OH-terminated amorphous SiO2 (4.1 OH nm⁻²), reaction C4H10O3P* + H2O → BuPO3H2 + OH* at a full inhibitor layer of butylphosphonic acid (bound by BuPO3H2 + OH* → PC4H10O3* + H2O; 3.4 per nm²), 1.45 nm² surface unit cell, gas-phase pressure of 10 Pa by transition-state theory on ωB97M-V//r2SCAN+rVV10 (remark: r2SCAN+rVV10 missed its lab check on layers' densities and losses; one patch of a glass that a learned potential made; the loss may only thin the layer; the saddle covers only part of the step; the slab has a lower form; the top comes before the co-reactant splits) → log10(r_net / s⁻¹) per site at 150 °C, competing reactions neglected -6.2, log10(r_net / s⁻¹) per site at 250 °C, competing reactions neglected -4.8, log10(r_net / s⁻¹) per site at 350 °C, competing reactions neglected -3.9, log10(r_net / s⁻¹) per site at 450 °C, competing reactions neglected -3.2
amorphous Si3N4 with 4.3 NH2 and 4.3 NH per 100 Å² of surface, reaction Mo(CO)6 → Mo(CO)5* + CO at a full inhibitor layer of butanoic acid (bound by nPrCOOH + NH2* → C4H7O2* + NH3; 4.3 per nm²), 1.16 nm² surface unit cell, gas-phase pressure of 10 Pa by transition-state theory on HSE06-D3(BJ)//r2SCAN+rVV10 (remark: not checked against measurements; its edge-sharing tetrahedra may be unusually reactive; one patch of a glass that a learned potential made; the slab has a lower form; with estimated vibrations) → log10(r_net / s⁻¹) per site at 150 °C, competing reactions neglected -24.9, log10(r_net / s⁻¹) per site at 250 °C, competing reactions neglected -20.2, log10(r_net / s⁻¹) per site at 350 °C, competing reactions neglected -17.0